| compound | space group | system | functional | remark | result |
|---|---|---|---|---|---|
| Ac3O4I | P4/mmm, No. 123 | neutral interstitial Xe, 32-site supercell, all Δμ = 0 relative to the elemental phases | r2SCAN | - | formation energy 4.14 eV |
| Pt-Ag compound Pt4Ag | - | (101) thin film, t_film ≈ 10 Å, surface ∥ parent {531}_cubic | BEEF-vdW | - | N(E) within ~0.2 eV of E_F 1.533 states/eV per atom |
| Mo3HfSe2Te6 | P3m1, No. 156 | Sb substituting for Te (site 6 of 6), substituted fraction x = 1/24 | HSE06 | doubtful: it includes the strain energy of another functional's geometry | substitutional energy 0.97 eV |
| In6P5As | C2, No. 5 | neutral In vacancy defect (site 2 of 3), 36-site supercell, all Δμ = 0 relative to the elemental phases | LDA | doubtful | formation energy 3.82 eV |
| scandium silicide Sc5Si3 | P63/mcm, No. 193 | Lu substituting for Sc (15-fold site), substituted fraction x = 1/30 | optB88-vdW | - | N(E) within ~0.4 eV of E_F 0.682 states/eV per atom |
| rhodium tantalum oxide RhTaO4 | P2/c, No. 13 | - | r2SCAN | - | calculated smallest direct gap 1.171 eV |
| WTl2Cl4Br2 | C2/m, No. 12 | - | r2SCAN | - | softest optical mode frequency at q = 0 (negative if unstable) -29.34 cm^-1 |
| scandium indium chromium oxide ScInCr2O8 | P-3m1, No. 164 | - | SevenNet-l3i5 (machine-learned potential) | - | ω_max(Γ) of the simulation cell 1008 cm^-1 |